Computed values

Within DFT (r2SCAN), BaY2Si3O10 (space group P2_1/m) is found to have a compression modulus of 100 GPa.
Within DFT (r2SCAN), MnSe (space group P63mc) is found to have a compression modulus of 52 GPa.
Ca2AgSn3 (space group Cm) was studied in DFT (r2SCAN), where its compression modulus equals 48 GPa.
Within DFT (r2SCAN), HfPdAg (space group Cmcm) is found to have a compression modulus of 154 GPa.
Nb5Ru (space group Cmmm) was studied in DFT (r2SCAN), where its compression modulus equals 201 GPa.
Within DFT (r2SCAN), AgCu2GeS4 (space group I-42m) is found to have a compression modulus of 78 GPa.
Ce2NCl3 (space group Ibam) was studied in r2SCAN+U, where its compression modulus equals 48 GPa.
Zr8Pd3Au (space group P4/mmm) was studied in DFT (r2SCAN), where its compression modulus equals 129 GPa.
Ti3TaIn2 (space group P4/mmm) was studied in DFT (r2SCAN), where its compression modulus equals 111 GPa.
Y2GaSi3 (space group Imm2) was studied in DFT (r2SCAN), where its compression modulus equals 90 GPa.
Within DFT (r2SCAN), MnTi3Se6 (space group R-3) is found to have a compression modulus of 51 GPa.
Within DFT (r2SCAN), BaAuIn (space group P-62m) is found to have a compression modulus of 38 GPa.
Within r2SCAN+rVV10, BaCa2S3 (space group P-3m1) is found to have a compression modulus of 56 GPa.
Within DFT (r2SCAN), AuIn6Ge2 (space group P-62m) is found to have a compression modulus of 56 GPa.
RhPdSn4 (space group P4/mmm) was studied in DFT (r2SCAN), where its compression modulus equals 100 GPa.
C16H6AuCuF10N2 (space group P1) was studied in r2SCAN+rVV10, where its compression modulus equals 15 GPa.
Within DFT (r2SCAN), spinel lithium zinc chloride is found to have a compression modulus of 36 GPa.
CsKSnSeS2 (space group C2/m) was studied in r2SCAN+rVV10, where its compression modulus equals 17 GPa.
Within DFT (r2SCAN), Sc4Si3 (space group I-43d) is found to have a compression modulus of 89 GPa.
Within DFT (r2SCAN), Sc3NiSi2 (space group Pnma) is found to have a compression modulus of 97 GPa.
Within DFT (r2SCAN), Pd3PtSi4 (space group Pm) is found to have a compression modulus of 169 GPa.
Cs3TlBi2 (space group Ibam) was studied in r2SCAN+rVV10, where its compression modulus equals 11 GPa.
ErZnGa (space group P6_3/mmc) was studied in DFT (r2SCAN), where its compression modulus equals 84 GPa.
Within DFT (r2SCAN), Ru5Pt (space group P-62m) is found to have a compression modulus of 330 GPa.